Calculated properties

| crystal | space group | functional | absorption cross section per unit volume of a small sphere in water from 400 to 700 nm [μm²/μm³] | absorption cross section per unit volume of a small sphere in water from 700 to 1350 nm [μm²/μm³] |
|---|---|---|---|---|
| ZrRhPd | Cmmm, #65 | DFT (r2SCAN) | 8.8 | 3.3 |
| SrCu3 | P63/mmc | DFT (r2SCAN) | 28 | 6.0 |